DFT results

According to DFT-r2SCAN, Ta$_{2}$MoPt (No. 123) (remark: metallic, and in good metals electrons carry most of the heat) has a bulk over shear modulus of 3.01, a longitudinal sound speed of 4.73 km/s, a transverse sound speed of 2.27 km/s, a mean sound speed of 2.55 km/s, a Debye temperature of 298 K and a minimum lattice thermal conductivity of 0.79 W/(m K).
At the DFT-r2SCAN level, orthorhombic UCrB4 (Pbam) shows an elastic constant (C11) of 507 GPa, an elastic constant (C12) of 51.3 GPa, an elastic constant (C13) of 119 GPa, an elastic constant (C22) of 501 GPa, an elastic constant (C23) of 134 GPa and an elastic constant (C33) of 391 GPa.
According to DFT-r2SCAN, Mg4MnRh5 (P4/mmm) has a formation energy of -0.47 eV per atom.
At the DFT-r2SCAN level, TaVPt$_{2}$ (No. 123) shows a width of hyperbolic range of 0.00 eV and a mean interband ε2 from 800 to 2500 nm of 40.